Calculated properties

An O vacancy holding one H (charge 0; as H on metal; the missing O was bonded to 3 Ga; nearest metals Ga at 2.1 Å, Ga at 2.3 Å, Ga at 2.5 Å, Ga at 3.2 Å and In at 3.4 Å) in amorphous indium gallium oxide with an atomic In:Ga ratio of 1:5 was studied in LAK on r2SCAN geometries (remark: not checked against measurements; a learned potential made the glass; this form is never the stable one in HSE06), where its standard deviation σ of the entire In, Ga and H hyperfine pattern in ESR equals 111.2 mT, its standard deviation of the full EPR spectrum due to In, Ga and H hyperfine splittings excluding the largest-contributing nucleus equals 11.9 mT and its spin PR (fraction of the ~180-atom supercell) equals 0.031.
Within optB86b-vdW on r2SCAN geometries, a rhenium interstitial defect in zirconium boride (ZrB₂) [P6/mmm] (remark: not checked against measurements; may not be converged with the cell's size; it pushes an atom of B off its site) is found to have a solution energy of Re relative to bulk Re of 10.84 eV.
Within r2SCAN+rVV10, the band of the antisymmetric Mo-N stretch of N bonded to two C and two Mo (mixed with the skeletal bend at N bonded to two C and two Mo; one mode per cell) at the reacting site before the step NMe2* + H* → HNMe2 (earlier: HNMe2 dissociates at a bond to H) on clean (110) surface of molybdenum (slab model with a cell area of 1.1 nm²) is found to have an average length of the stretching bonds of 2.198 Å, a longitudinal Cartesian force constant between the bonded atoms of 5.8 eV/Å² and a weight of the assigned motion in the band of 41 %.
Zr on Hf's site next to a vacancy of O in monoclinic HfO2 [P21/c] (charge -1, spin 1/2, on the O site with 4 Hf at a mean 2.20 Å, about C1 symmetry, nucleus: O with 4 Hf at 2.12 to 2.26 Å, 3.89 Å from the atom with the most spin) was studied in PBEsol on HSE06 geometries, where its ¹⁷O A_iso equals -2.98 MHz, its ¹⁷O anisotropic hfi parameter (A∥ − a)/2 equals -3.10 MHz, its eQV_zz/h at the ¹⁷O nucleus equals -1.33 MHz and its Voronoi spin population of the atom equals 0.043 electrons.